Calculated properties

At the DFT-r2SCAN level, Ca<sub>5</sub>RhAg<sub>4</sub> in P4/mmm shows a V<sub>zz</sub>(Rh) of 1.26 ×10²¹ V/m² and a η of the EFG at Rh of 0.00. At the DFT-r2SCAN level, Lu<sub>2</sub>Ti<sub>4</sub>O<sub>11</sub> in C2/c shows an average Bader volume per Lu atom of 12.0 Å3, an average Bader volume per Ti atom of 6.9 Å3 and an average Bader volume per O atom of 13.2 Å3.